With r2SCAN, intrinsic part, bands filled at 300 K, we obtain for δ-HfN a σ_SH (r2SCAN, spin ∥ spin current) of 0 ħ/e S/cm and a spin Hall conductivity σ_SH from the r2SCAN meta-GGA of -122 ħ/e S/cm.